Computed values

Q: What does r2SCAN give for NbW9 (space group Cmmm)?
A: The shear modulus is 147 GPa and the Young's modulus E is 380 GPa.

Task: estimate the r2SCAN+rVV10 with HSE06 band edges result for Al(111) (Fm-3m)/Ga2O3(0001) (R-3c) (remark: this method failed a lab check: a barrier's change between two metals on one substrate).
Answer: n-type SBH -0.0315 eV and p-type SBH 4.67 eV

Q: What does r2SCAN+rVV10 with HSE06 band edges give for 1L WSi2N4/Rh(111) (remark: this method failed a lab check: a barrier's change between two contacts, against spectra)?
A: The n-type SBH is 1.37 eV and the p-type SBH is 1.32 eV.

Task: estimate the r2SCAN+rVV10 result for MoS2 on ZrSe2.
Answer: adhesion energy 15.7 meV/Å^2, vertical distance between the layers 3.32 Å and interface dipole -0.0330 eV

Q: What does r2SCAN+rVV10 with HSE06 band edges give for Zn2SiO4(11-20) (R-3) on PbTe(100) (Fm-3m)?
A: The VBM of Zn2SiO4 relative to PbTe is -2.74 eV and the CBM of Zn2SiO4 relative to PbTe is 1.72 eV.

Task: estimate the r2SCAN+rVV10 with HSE06 band edges result for NaCl(100) (Fm-3m) on IrP3(110) (Im-3), fit 3.
Answer: VBM of NaCl relative to IrP3 -4.34 eV and CBM of NaCl relative to IrP3 1.65 eV

Q: What does r2SCAN+rVV10 give for TeO2(110) (P41212) with a HfSe2(0001) (P-3m1) overlayer?
A: The ideal work of separation is 0.197 J/m^2, the closest atomic contact across the interface is 3.40 Å and the interface dipole is -0.104 eV.

Task: estimate the r2SCAN result for Ta7C6Bi2 (space group P-3m1).
Answer: volume 14 Å^3/atom

Task: estimate the r2SCAN+rVV10 with HSE06 band edges result for Ir(111) (Fm-3m)/CaI2(0001) (P-3m1) (remark: this method failed a lab check: a barrier's change between two metals on one substrate).
Answer: n-type SBH 2.14 eV and p-type SBH 2.13 eV

Q: What does r2SCAN+rVV10 give for F-43m GaSb(110) on I-42d AgGaS2(101)?
A: The ideal work of separation is 0.715 J/m^2, the closest atomic contact across the interface is 2.37 Å and the interface dipole is -0.309 eV.

Task: estimate the r2SCAN+rVV10 result for CdO(100) (Fm-3m) with an In(110) (I4/mmm) overlayer, fit 2 (remark: this method failed a lab check: work of separation).
Answer: ideal work of separation 0.992 J/m^2

Task: estimate the r2SCAN+rVV10 result for Zr2InN(10-10) (P63/mmc) with a ZrB2(11-20) (P6/mmm) overlayer.
Answer: ideal work of separation 2.53 J/m^2, closest atomic contact across the interface 2.53 Å and contact potential difference Φ(ZrB2) − Φ(Zr2InN) 0.305 eV